amorphous mixed oxide of indium, gallium and zinc in the atomic proportions 1:2:1, O atom (bonded to 2 In and 2 Zn at 1.99 to 2.23 Å), defect-free, quenched sample 3
functional: DFT-r2SCAN
remark: such values missed their lab check; a learned potential made the glass
nuclear quadrupole coupling constant C_Q of ¹⁷O: -2.45 MHz
asymmetry parameter η of the electric field gradient tensor: 0.59

CH3N(CH3)CH2CNCH3 adsorbed on Si-terminated CoSi2(111)
functional: r²SCAN+rVV10//rev-vdW-DF2
remark: the same calculation in rev-vdW-DF2 missed its lab check
formation energy relative to CH4(g), NH3(g) and H2(g): 4.55 eV

diamond cubic silicon, interstitial iron (Fe_i), in the lowest form on its migration path
functional: DFT-HSE06
remark: the same calculation in r2SCAN missed its lab check
principal value of the isotropic elastic dipole tensor, P, for q = 0 (positive = expansive): 0.7 eV

elementary step MoO(OH)I2* + H* → MoOI2* + H2O* on Mo(321)
functional: rev-vdW-DF2
remark: this method missed its lab check; a bond is so stretched that an adsorbate may be little more than its pieces; the path may rise further; the barrier may be far too high, as the path may not begin at the reactant's lowest pose; only an estimate, as no saddle converged
activation energy relative to the separately adsorbed reactants: 1.91 eV